{"formula": "near-interfacial V_O defect (neighbor substitution: 2 Hf → 2 La) in the all-amorphous HfO2/SiO2 heterostructure", "case": "d_int = 1.2 Å (in a-HfO2, from interface #1)", "xc": "HISS", "remark": "one site in one model; a nearby site is lower; a lower state of another sort isn't counted; the same calculation in HSE06 missed its lab check", "defect level (0/-1) above E_V of a-HfO2 [eV]": 4.43}
{"formula": "O_i near the a-HfO2/a-Al2O3 interface", "case": "inside the amorphous HfO2 film, 1.8 Å off interface 1, +2 state bonded to 2 aluminum and 1 oxygen, -2 state bonded to 4 aluminum", "xc": "HISS", "remark": "one site in one model; the defect moves or rebonds away from this site; its depth differs with its charge; the same calculation in HSE06 missed its lab check", "defect level (+2/0) above E_V of a-HfO2 [eV]": 1.05}